At the DD-RSH-CAM level, Cu replacing Al (Cu_Al) in AlAs4In3 (P-43m) (atomically ordered alloy) (remark: spin-orbit coupling matters here, and is left out; may be too deep; less sure for a partly filled d or f shell; this method missed its lab check) shows a (0/1-) defect level above the top of the valence band of 0.04 eV and a (0/1-) defect level below the bottom of the conduction band of 1.11 eV.

According to r2SCAN meta-GGA, Sn migration by the vacancy mechanism in α-Ti (P63/mmc) (path: the lowest for long-range travel within one plane, on Ti's site, paired with a vacancy of Ti) has a migration barrier of 0.52 eV.

At the ωB97M-V//r2SCAN+rVV10 level, Hf(OiPr)4 adsorbed on hydroxylated α-Al2O3(0001), with 15.3 bridging OH per nm² (coverage 0.73 × 10¹⁴ cm⁻², molecular state) (remark: not checked against measurements; counts from the monomer, though the vapour can be largely dimers) shows an energy of adsorption, negative when adsorption is favorable of -2.34 eV.

At the PBE0-D3(BJ) level, the gas-phase reaction GeF4(CO) → GeF4 + CO (remark: not checked against measurements; a ligand is only loosely held) shows a bond dissociation enthalpy (BDE) at 298 K of 6.3 kJ mol⁻¹ and a reaction entropy ΔSr (298 K, 1 bar) of 104 J/(mol K).

At the transition-state theory on rev-vdW-DF2//r2SCAN+rVV10 level, the reaction MoF6 → MoF5* + F* (dissociative adsorption) on pristine Rh(111) surface (lateral cell area of 0.99 nm²) (remark: r2SCAN+rVV10 missed its lab check on barriers; its electronic state is in doubt; r2SCAN+rVV10's magnetism here may be an artefact) shows a log₁₀ of the rate of crossing the barrier from the gas, per free site, in s⁻¹, at p = 1 Torr and T = 400 °C of 4.2, a log10 of the surface reaction rate constant in s⁻¹, starting from the adsorbed state, at 100 °C of 6.1, a log10 of the surface reaction rate constant in s⁻¹, starting from the adsorbed state, at 200 °C of 7.2, a log10 of the surface reaction rate constant in s⁻¹, starting from the adsorbed state, at 300 °C of 8.0 and a log10 of the surface reaction rate constant in s⁻¹, starting from the adsorbed state, at 400 °C of 8.5.

According to HSE06//r2SCAN+rVV10, mixed Cl/F-terminated Si(100)-(2×1), made from the one-Cl-per-dimer-atom surface by replacing 0.8 Cl per nm² with F (A = 1.18 nm² per surface cell) (remark: r2SCAN+rVV10 missed its lab check on level shifts) has a highest occupied state of the slab's upper half relative to the vacuum level of -6.58 eV and a lowest empty level of the top half of the slab, measured from vacuum of -4.86 eV.

At the r2SCAN meta-GGA level, Rh on Zr's site in monoclinic ZrO2 (P21/c) (net spin 0 μB at charge -1 and 1 μB at charge -2) (remark: one charge is never the lowest (negative U); such values missed their lab check) shows a Franck–Condon relaxation energy in charge state -1 after a vertical transition from charge state -2 of 1.32 eV, a mean number of phonons emitted (Huang–Rhys factor) on relaxing in charge state -1 from the charge -2 geometry of 32, an effective mode energy in charge state -1, one-dimensional -1/-2 configuration coordinate of 36 meV, a Franck–Condon relaxation energy in charge state -2 after a vertical transition from charge state -1 of 0.97 eV, a mean number of phonons emitted (Huang–Rhys factor) on relaxing in charge state -2 from the charge -1 geometry of 28 and an effective mode energy in charge state -2, one-dimensional -1/-2 configuration coordinate of 28 meV.

At the HSE06 (partly with r2SCAN force constants) + T-matrix and Boltzmann transport level, Sb replacing Ge (Sb_Ge) in tetragonal germanium(IV) oxide (defect charge +1, conc. 1E20 cm-3, w/o free-carrier scattering, directional avg.) (remark: the same calculation in r2SCAN missed its lab check on dopants that give free carriers; the defect's scattering is probably a little low) shows a lattice thermal conductivity κL at room temperature including only the force-constant perturbation of the defect of 50.4 W/(m K).

At the r2SCAN meta-GGA level, a Zn atom (bonded to 4 O; to 5 O without the defect; 2.81 Å from the defect) at interstitial H (charge -1; as H on metal; nearest metals Ga at 1.7 Å, In at 2.1 Å, In at 2.4 Å, Zn at 2.8 Å and In at 3.0 Å) in amorphous oxide with a metal composition of In:Ga:Zn = 1:2:1 (remark: such values missed their lab check; a learned potential made the glass; usually not the lowest form at this charge; includes a lasting rearrangement of the glass) shows a ⁶⁷Zn C_Q of 18.0 MHz and a quadrupole asymmetry parameter η of 0.66.

At the PBEsol (partly with r2SCAN force constants) + T-matrix and Boltzmann transport level, Sn replacing P (Sn_P) in zinc-blende boron monophosphide (-1 charge state, 1 × 10²⁰ defects per cm³, excluding phonon scattering by free carriers) (remark: the same calculation in r2SCAN missed its lab check on dopants that give free carriers) shows a κ_lat at room temperature with boundary scattering (L = 20 nm) of 26.6 W/(m K), a κ_lat at room temperature with boundary scattering (L = 100 nm) of 58.0 W/(m K) and a κ_lat at room temperature with boundary scattering (L = 1000 nm) of 91.6 W/(m K).

At the r2SCAN-D4//ωB97X-D3(BJ) level, the gas-phase dissociative ionization e⁻ + Ge(SH)4 → Ge(SH)3 + SH⁺ + 2 e⁻ (remark: not checked against measurements) shows an Eth (thermochemical, 0 K) of 13.29 eV.

According to r2SCAN+rVV10, AlCl3 adsorbed on bare Re(0001) (coverage 0.95 per nm², intact) (remark: this method missed its lab check) has an adsorption energy relative to ½ Al2Cl6 of -1.91 eV.

According to ωB97M-V without VV10//ωB97X-D3(BJ), gaseous Y(OMe) (name: methoxoyttrium) (remark: not checked against measurements) has an electronic contribution to the mean static polarizability of 22.1 Å^3.

At the r2SCAN+rVV10 level, a regular Si-O bond near the interface of nitrided SiO2 on 4H-SiC(11-20) (0.7 Å into the amorphous SiO2 from interface 1, total charge 0, reaction: Si-O + H2O → Si-OH + H-O) (remark: one path at one site in one model; may include a change elsewhere in the stack; not checked against measurements) shows an initial-state energy on the reaction path, measured from the bare neutral site and isolated H2O of 0.42 eV, a TS energy referenced to the separated reactants, neutral site and gas-phase H2O of 1.66 eV and a final-state energy on the reaction path, measured from the unreacted neutral site and isolated H2O of 1.35 eV.

At the PBEsol on rescaled r2SCAN geometries level, the Mg_Cu–Cl_Cu defect pair in Cu (copper) (Fm-3m) (supercell with 108 lattice sites) (remark: the same calculation in r2SCAN missed its lab check on indium's pairs in Cu and Ag) shows a binding energy of the lowest-energy configuration found (positive = attractive) of 0.216 eV.

At the ωB97M-V//PBE0-D3(BJ) level, gaseous Bi(OH) shows a spin multiplicity of the ground state of 3.

At the HSE06 on r2SCAN+rVV10 geometries level, lanthanum and yttrium co-doped monoclinic HfO2 (P21/c) on 6.25% and 6.25% of cation sites respectively, with 3.12% of O sites vacant for charge compensation (zero pressure, one Hf28La2Y2O62 SQS) (remark: not checked against measurements) shows a top of the occupied states relative to that of the polar Pca2_1 phase, anion-aligned of 0.00 eV and a conduction-band offset relative to the polar Pca21 phase (anion-aligned) of -0.45 eV.

According to HISS, intact Hf–O bond near the amorphous HfO2/amorphous In3GaZn2O8 interface (1.7 Å into the amorphous HfO2 from interface 2, total charge 0, reaction: Hf-O + H2 → Hf-H + H-O) (remark: one path at one site in one model; not checked against measurements) has a forward activation energy of 1.32 eV, a reverse reaction barrier of 0.68 eV and a reaction energy of 0.64 eV.

According to DFT (PBEsol), pseudomorphic V/fcc-Co(110) (remark: the same calculation in r2SCAN+rVV10 missed its lab check on wetting; the program warned about an electronic state) has a first-layer binding energy per atom with respect to isolated gas-phase atoms (positive if bound) of 6.04 eV and an E_buried − E_overlayer per film atom, for the first monolayer under the top substrate layer of -0.07 eV.

According to r2SCAN meta-GGA, bismuth interstitial in methylated silica glass (SiCOH) with two methyls per three silicon atoms (for q = -1, averaged over cells with only the lowest-energy site of each counted) (remark: this method missed its lab check; the glass is a bond-switching model) has a first-neighbour distance of the Bi atom of 2.31 Å.

At the one-shot HSE06 on r2SCAN+rVV10 orbitals and geometries level, free-standing SnO2 in the rutile structure (P42/mnm, (101) slab, thickness = 6 cation layers) (εxx = εyy = -2%, clean slab) (remark: not checked against measurements; the k-mesh can miss a band edge) shows a two-surface average ionization energy (IE) of 8.51 eV.

According to ωB97M-V//ωB97X-D3(BJ), the gas-phase dissociation Se(OMe)2⁺ → Se(OMe) + OCH3⁺ (rearranged) (remark: not checked against measurements) has a reaction energy for dissociation at 0 K of 1.31 eV.

According to r2SCAN+rVV10, the Zn interstitial (Zn_i) in monoclinic diarsenic tritelluride has a Q_Bader(Zn), q = +2 of 0.54 e and a Q_Bader(Zn), q = 0 of 0.51 e.

At the RPBE//rev-vdW-DF2 level, the reaction Ti(CH3NCH2)(N(CH3)2)* → Ti(N(CH3)2)* + CH3NCH2* on Al-terminated γ-TiAl(110) (remark: this method puts whole depositions too far uphill) shows a ΔE of reaction with adsorbates at infinite separation of 1.35 eV.

According to CCSD(T)//ωB97X-D3(BJ), the gas-phase dissociative ionization e⁻ + Se(NH2)(NEtMe) → Se(NEtMe) + NH2⁺ + 2 e⁻ (remark: not checked against measurements) has an Eth (thermochemical, 0 K) of 13.35 eV.

At the r2SCAN+rVV10//rev-vdW-DF2 level, decomposition of adsorbed Co(CO)2 to adsorbed Co(CO) and adsorbed CO on Co/Si-terminated CoSi2(110) (remark: this method puts whole depositions too far uphill) shows a ΔE of reaction with adsorbates at infinite separation of -1.51 eV.

According to B2GP-PLYP-D3(BJ)//ωB97X-D3(BJ), the gas-phase ion-pair formation e⁻ + AlMe2(iBu) → AlMe(iBu)⁺ + CH3⁻ + e⁻ (remark: not checked against measurements) has an Eth (thermochemical, 0 K) of 9.29 eV.

At the DFT-LDA level, wurtzite ZnO with Mn on 8.33% of the cation sites (stress-free, one quasi-random Zn44Mn4O48 cell) (remark: not checked against measurements) shows a lattice parameter a of 3.194 Å and a unit-cell dimension along the c axis of 5.169 Å.

At the r2SCAN+rVV10 level, the (31-40)-plane 180° domain wall of wz-MgSe (array of kinks spaced 3.5 cells apart on an IDB*, wall moves as the kinks move) (remark: this method missed its lab check) shows an expansion perpendicular to the domain wall of 8 pm.

According to r2SCAN on HSE06 geometries, As on O's site in wurtzite ZnO (P63mc) (charge 0, spin 1/2, about Cs symmetry, nucleus: O with 4 Zn at 1.96 to 1.98 Å, 3.3 Å from the atom with the most spin, mean of 2 alike) (remark: in a test radical the isotropic part was over 25% off the all-electron value) has an isotropic ¹⁷O HFCC of -11.1 MHz and a uniaxial hyperfine constant b of the oxygen-17 nucleus (A∥ = a + 2b) of -4.81 MHz.

According to r2SCAN+rVV10, a 5-layer stack of WSe2 in AbA CaC AcA CaC AcA stacking (sites lettered from the bottom, anions in capitals) (remark: not checked against measurements) has a mean electrostatic potential at the atomic positions in layer 2 referenced to that in layer 1 (bottom layer counted first) of 53.6 mV, an interlayer electron transfer from layer 1 up to layer 2 of -1.49 ×10¹² cm⁻², a mean electrostatic potential at the atomic positions in layer 3 referenced to that in layer 2 (bottom layer counted first) of 0.6 mV, an interlayer electron transfer from layer 2 up to layer 3 of 0.01 ×10¹² cm⁻², a mean electrostatic potential at the atomic positions in layer 4 referenced to that in layer 3 (bottom layer counted first) of -0.2 mV and an interlayer electron transfer from layer 3 up to layer 4 of 0.00 ×10¹² cm⁻².

At the rev-vdW-DF2 level, a pseudomorphic Os film on Ti(0001) (remark: the same calculation in r2SCAN+rVV10 missed its lab check on wetting; the slab's magnetism may be an artefact; includes a change of the substrate itself) shows an energy cost per film atom of growing monolayer 1 from strain-free bulk metal (negative when wetting is favoured) of -0.05 eV, a formation energy per atom of monolayer 2 relative to the unstrained bulk metal of 0.89 eV, a Δγ for the first monolayer, bulk-metal reference of -0.10 J m⁻², a first-layer binding energy per atom with respect to isolated gas-phase atoms (positive if bound) of 8.76 eV and an E_buried − E_overlayer per film atom, for the first monolayer under the top substrate layer of -0.37 eV.